First-principles data

[r2SCAN + one-dimensional multiphonon theory with HSE06 coupling] GaN, Li_Ga–Zn_Ga complex, total spin moment of 2 μB in the -1 charge state and 1 μB in the -2 charge state (remark: the pair isn't bound at some charges; from an extrapolated curve; near or past the s-wave limit, so it only shows fast capture; such values missed their lab check badly, and real capture can be far faster): direct NMP hole capture cross section, 300 K, charge state -2 = 1.4e-14 cm²
[r2SCAN + harmonic transition-state theory] arsenic dangling bond with two Ga and one In back-bond neighbors near the interface between Al2O3 and In0.5Ga0.5As(110), 1.0 Å into the In0.5Ga0.5As from interface 1, the upper (110) face of In0.5Ga0.5As against Al2O3, total charge 0, reaction: among the atoms of As• + HF, a step that breaks As-H and forms As-H (remark: one path at one site in one model; a more direct path may be much lower; only H's modes are counted, with one too many at the saddle; no tunnelling; not checked against measurements): reverse-rate isotope ratio, H over D, at T = 125 °C = 1.4, reverse-rate isotope ratio, H over D, at T = 400 °C = 1.2
[rev-vdW-DF2//r2SCAN+rVV10] bulk FeF3 crystal (R-3c), etch reaction FeF3(s) + 3 Hacac(g) → Fe(acac)3(g) + 3 HF(g) (remark: only r2SCAN+rVV10 has a lab check's verdict; another spin state is close in energy): overall energy of reaction per atom etched = 1.35 eV
[LAK on r2SCAN geometries] amorphous In-Ga-Zn oxide (In:Ga:Zn = 2:1:3), O atom (bonded to 1 In, 1 Ga and 1 Zn; 3.07 Å from the defect) at an O vacancy (charge +2; the missing O was bonded to 2 Ga and 2 Zn; nearest metals Ga at 2.1 Å, Zn at 2.2 Å, Zn at 2.4 Å, Ga at 2.4 Å and Zn at 3.2 Å) (remark: such values missed their lab check; a learned potential made the glass): ¹⁷O NMR quadrupolar coupling parameter C_Q = 5.38 MHz
[DFT (r2SCAN)] amorphous InGaZnO_x (In/Ga/Zn molar ratio 1/3/6), O atom (bonded to 1 In and 3 Zn; 2.85 Å from the defect) at an O vacancy (charge +2; the missing O was bonded to 3 In and 1 Zn; nearest metals Zn at 2.4 Å, In at 2.4 Å, In at 2.5 Å, In at 2.7 Å and In at 2.9 Å) (remark: not checked against measurements; a learned potential made the glass; includes a lasting rearrangement of the glass; without the cell's charged background, about 0.2 eV higher per unit of positive charge; with the core hole its sign may differ): initial-state chemical shift of the O 1s binding energy from its mean in the defect-free film = 0.05 eV, initial-state ΔBE(O 1s) vs. the same atom without the defect = -0.23 eV
[LAK on r2SCAN geometries] amorphous Ga-Zn mixed oxide with a molar Ga-to-Zn ratio of 5:1, O atom (bonded to 2 Ga and 1 Zn; 3.23 Å from the defect) at an O vacancy holding two H (charge +2; as one H on metal and a hydroxyl; the missing O was bonded to 3 Ga; nearest metals Ga at 1.8 Å, Ga at 2.0 Å, Ga at 2.2 Å, Ga at 3.1 Å and Zn at 3.6 Å) (remark: such values missed their lab check; a learned potential made the glass): ¹⁷O NMR quadrupolar coupling parameter C_Q = 3.94 MHz
[LAK on r2SCAN geometries] amorphous In-Ga mixed oxide with a molar In-to-Ga ratio of 1:5, O atom (bonded to 2 In and 2 Ga; 2.77 Å from the defect) at interstitial H (charge -1; as H on metal; nearest metals Ga at 1.6 Å, Ga at 2.1 Å, In at 2.9 Å, Ga at 3.0 Å and Ga at 3.0 Å) (remark: such values missed their lab check; a learned potential made the glass; usually not the lowest form at this charge): ¹⁷O NMR quadrupolar coupling parameter C_Q = -1.96 MHz
[r2SCAN+rVV10] polar orthorhombic (Pca21) Hf0.5Zr0.5O2 with Sr on 3.12% of the cation sites and compensating vacancies on 1.56% of the O sites, (111) film at +2% biaxial strain, one quasi-random Zr16Hf15SrO63 cell, uniform polarization reversal with the polar and spacer layers swapping roles (remark: this method missed its lab check; another path to the same state is lower; real films switch at far lower fields): ideal coercive field from the steepest point of the switching energy profile, forward = 12.8 MV/cm, ideal coercive field from the steepest point of the switching energy profile, backward = 12.1 MV/cm
[r2SCAN+rVV10] AlN in non-crystalline form, reaction Al-N + H2S → Al-SH + H-N of one molecule with one Al-N bond, at one 1.81 Å bond picked for a low transition state and for a low product, with the attacked Al bonded to 4 N, and the leaving N to 4 Al at angles of 86°, 109° and 126° to the bond, with the molecule beside it, before it reacts (remark: a learned potential made the glass; other bonds change too): Bader effective charge of the Al being attacked = 2.41 e, leaving N Bader charge = -2.37 e, Bader charge of the sulfur from the molecule = -0.28 e, q_Bader(transferred H) = -0.02 e
[DD-PBE0 on HSE06 geometries] α-quartz SiO2 (P3221), Ge_Si–Zr_Si complex, charge -1, spin 1/2, about C1 symmetry, nucleus: Zr with 5 O at 1.92 to 2.57 Å, part of the defect, 3.15 Å from the atom with the most spin (remark: a lower, rearranged state exists; the isotropic part is numerically unsure by about 3 MHz; the isotropic part lacks core polarization): isotropic hyperfine parameter a for zirconium-91 = -2.04 MHz
[r2SCAN+rVV10//rev-vdW-DF2] SiH3CH3 adsorbed on Si-terminated IrSi(011) (axes b < a < c) precovered with 2.5 CH2CHCH2 per nm², supercell area of 1.57 nm² (remark: the same calculation in rev-vdW-DF2 missed its lab check on clean surfaces): ΔE_ads (negative for stable adsorption) = -0.31 eV
[HSE06 on r2SCAN geometries] amorphous Ga-Zn oxide (Ga:Zn = 1:2), Zn atom (bonded to 4 O; 3.67 Å from the defect) at an O vacancy holding one H (charge -1; as H on metal; the missing O was bonded to 1 Ga and 3 Zn; nearest metals Ga at 1.7 Å, Zn at 1.9 Å, Zn at 2.1 Å, Zn at 2.3 Å and Ga at 3.5 Å) (remark: such values missed their lab check; a learned potential made the glass; metals trap two of the electrons, and in HSE06 such forms are almost never as stable as charge +1): nuclear quadrupole coupling constant C_Q of ⁶⁷Zn = -6.8 MHz
[hybrid DFT (HSE06)] Al4Sb3As (P-43m), Bi on Al's site, an ordered alloy: zero-phonon transition energy for electron capture by the q = +1 defect = 0.85 eV, reorganization energy for electron capture by the q = +1 defect = 0.11 eV, mean phonon energy Eph for capture of an electron by the +1 charge state = 28 meV, lower-bound Huang-Rhys factor for capture of an electron by the defect with charge +1 = 3.8, classical electron capture barrier for charge state +1 = 1.27 eV, peak photon energy emitted if electron capture by the +1 charge state is radiative = 0.74 eV
[RPBE//rev-vdW-DF2] SiBrCl adsorbed on Sc/Si-terminated ScSi(010) (axes c < a < b) (remark: the same calculation in rev-vdW-DF2 missed its lab check; some starts fell apart, so it may be short-lived): formation energy ΔEf with respect to gaseous HCl, SiH4, HBr and H2 = -2.57 eV
[DD-PBE0 on HSE06 geometries] beta-Si3N4 (P63/m), Hf on Si's site next to a vacancy of N, charge 0, spin 1/2, on the N site with 3 Si at a mean 1.73 Å, about Cs symmetry, nucleus: N with 2 Si at 1.71 Å and 1 Hf at 2.07 Å, 2.07 Å from the atom with the most spin: ¹⁴N isotropic hyperfine coupling constant = 0.88 MHz, ¹⁴N anisotropic hyperfine constant b (A∥ = a + 2b) = 2.42 MHz, Voronoi spin population of the atom = 0.052 electrons
[LAK on r2SCAN geometries] amorphous In-Ga oxide (In:Ga = 1:1), O atom (bonded to 3 In and 1 Ga; 2.88 Å from the defect) at an O vacancy with one H 3.2 Å away (charge -1; as H on metal; the missing O was bonded to 3 In and 1 Ga; the metals nearest to the vacant site are Ga at 1.7 Å, In at 1.8 Å, In at 2.5 Å, Ga at 3.6 Å and Ga at 3.7 Å) (remark: such values missed their lab check; a learned potential made the glass; metals trap two of the electrons, and in HSE06 such forms are almost never as stable as charge +1): ¹⁷O NMR quadrupolar coupling parameter C_Q = 2.67 MHz
[RPBE on r2SCAN geometries] cubic Al (Fm-3m), Sb diffusion via vacancies, on the Al sublattice, in a pair with one Al vacancy (remark: the same calculation in r2SCAN missed its lab check on differences between solutes): activation energy of diffusion with equilibrium vacancies = 0.85 eV, Q at fixed vacancy concentration = 0.31 eV
[HSE06 on r2SCAN geometries] rutile GeO2 (P42/mnm) with Ti on 4.17% of the Ge sites (1.5×10²¹ cm⁻³), periodic array of neutral dopants, at the undoped r2SCAN lattice, no spin-orbit coupling (remark: not checked against measurements): valence-band shift ΔEv relative to the undoped crystal, aligned at the host cores = 0.001 eV, spectral weight retained by the valence band edge = 100 %, fraction of the valence band edge state on titanium = 0.1 %, EC(doped) − EC(undoped) with the host cores aligned = 0.189 eV, Bloch character retained by the conduction band edge = 93 %, Ti contribution to the conduction band minimum = 1.7 %
[DFT (r2SCAN)] MgZnO2 (space group 26, Pmc2₁) with an Ce concentration of 6.6×10²⁰ cm⁻³ on Zn sites (3.12% of them), ordered alloy, periodic dopants in charge state q = 0, undoped lattice parameters from r2SCAN, w/o SOC (remark: not checked against measurements; its carriers are neither clearly free nor bound): average majority-spin Ce d-level energy in the conduction band above the valence-band edge = 6.04 eV, bottom of the majority-spin cerium d band within the conduction band above the valence-band edge = 5.95 eV, E_top(majority-spin Ce d, CB) − E_VBM = 6.16 eV, percent occupancy of the majority-spin Ce d resonant level in the conduction band = 0.0 %, share on Ce of the majority-spin Ce d level in the conduction band = 45 %
[r2SCAN+rVV10//rev-vdW-DF2] N2O* → NO* + N* on Cp-precovered Mo(110) (2.3 Cp/nm²), supercell area of 1.75 nm² (remark: the same calculation in rev-vdW-DF2 missed its lab check on clean surfaces' barriers; the clean surface's cell may differ in width; the clean surface's value is doubtful): ΔETS relative to the clean surface (gas-phase reference for both) = -0.42 eV
[HSE06-D3(BJ)//r2SCAN+rVV10] H/Si(100)-(2×1) with H-Si-Si-H dimers, etch step (*Si)2(*SiH)SiH + H2O2(g) → (*Si)(*SiH)SiH(OH) + *Si(OH) (H2O2 breaking the Si-Si back bond; biaxially strained by -2%), cell area 1.14 nm² (remark: its k-points omit Γ, so the gap may be too wide): calculated initial thin-slab band gap including surface states = 2.11 eV, slab HOMO energy vs. vacuum before the reaction step = -5.29 eV, pre-reaction lowest unoccupied energy level of the slab with respect to vacuum = -3.18 eV, calculated post-step slab gap (thin slab, incl. surface states, free of gaseous products) = 2.12 eV, top of the slab's occupied states relative to vacuum at the end of the step, with any evolved gas removed = -5.14 eV, slab LUMO energy vs. vacuum after reaction, with any gas-phase product removed = -3.02 eV
[RPBE//r2SCAN+rVV10] bare InP(110) surface, etch step CH3F(g) → CH3 (on 1 P) + F (on 1 In) (CH3F breaking its C-F bond), 1.47 nm² supercell (remark: not checked against measurements): intrinsic activation energy (relative to the adsorbed reactant) = 0.84 eV, transition state energy with respect to the separated reactants = 0.84 eV, activation barrier in the reverse direction = 1.90 eV
[r2SCAN+rVV10] free-standing θ-Al2O3(001) slab (C2/m) with 6 cation layers, indexed to lattice parameters 11.8, 2.9 and 5.6 Å, clean slab with relaxed in-plane lattice vectors, areas of the bulk-truncated slab (remark: not checked against measurements): lower eigenvalue of the in-plane strain tensor relative to bulk, positive for tension = -1.94 %, first principal in-plane strain εI vs. bulk (positive = tensile) = 0.84 %, energy drop when the in-plane lattice is relaxed = 6.7 meV per cation
[DFT (r2SCAN)] an extra Ru atom in amorphous As2Se3, charge +2, mean over cells' lowest sites (remark: this method missed its lab check; a learned potential made the glass; the guest binds to a flaw of the glass in some cells): d_min(Ru–X), X = any neighbouring atom = 2.41 Å